Calculated properties

When ZnCrO(AsO4) (Pnma) is calculated with r²SCAN+U, the number of electrons in occupied 4p states per As atom is 1.2, the centre of gravity of the occupied As 4p states with respect to the top of the valence band is -6.74 eV, the number of electrons in occupied 2p states per O atom is 5.1 and the centre of gravity of the occupied O 2p states with respect to the top of the valence band is -4.14 eV.
When ZnSc6S5 (C2/m) is calculated with r2SCAN meta-GGA, the L* is 78, the CIELAB a* is 0.00, the b* (CIELAB color) is 14 and the C* is 14.